{"compound": "Rh3InBi2", "space_group": "No. 193", "system": "spin-orbit: if heavy", "method": "the Boltzmann equation for a metal (on r2SCAN's electron-phonon coupling, with PBEsol's spin-orbit correction)", "phonon-limited electrical resistivity at 300 K (r2SCAN, including any spin-orbit correction) [uOhm cm]": 28.05, "phonon-limited resistivity along the most conductive direction at 300 K [uOhm cm]": 10.55, "resistivity anisotropy ρ_max/ρ_min": 15.53, "electron MFP at 300 K (r²SCAN, incl. SOC correction if any) [nm]": 6.1, "Drude relaxation time at 300 K (r2SCAN, with any spin-orbit correction) [fs]": 9.5, "ρ(300 K) for 8 nm × 8 nm wire (r2SCAN, SOC-corrected where applicable) [uOhm cm]": 12.9}
{"compound": "Sc2RhIn", "space_group": "No. 123", "system": "spin-orbit: if heavy", "method": "phonons alone in r2SCAN, at 300 K", "phonon-limited electrical resistivity at 300 K (r2SCAN, including any spin-orbit correction) [uOhm cm]": 37.01, "electron MFP at 300 K (r²SCAN, incl. SOC correction if any) [nm]": 5.1}